DFT results

| Compound | Symmetry | System | Method | Remark | Result |
|---|---|---|---|---|---|
| CaGeO3 perovskite | #62 | (100) facet, 5.3 Å thin film | MACE-MPA-0 (machine-learned potential) | - | surface energy 0.86 J/m² |
| SrP4 | #14 | neutral vacant phosphorus site (Va_P) (4-fold site), 30 atoms per supercell | HSE06 | doubtful | computed widest gap near the Fermi level 0.474 eV |